DFT results

[r2SCAN+U and HSE06] MgMn2Ge4O12 (C2): low-frequency dielectric constant = 9.8
[r2SCAN and r2SCAN+rVV10] RbNdTe2 (R-3m): low-frequency dielectric constant = 12.5
[r2SCAN+U and HSE06] rhombohedral BaCo2V2O8 (R-3, no. 148): low-frequency dielectric constant = 11.1
[r2SCAN+U and HSE06] Ba2FeInO5 (Imma): low-frequency dielectric constant = 16.5
[r2SCAN] Al2WO6 (P42/mnm): low-frequency dielectric constant = 19.4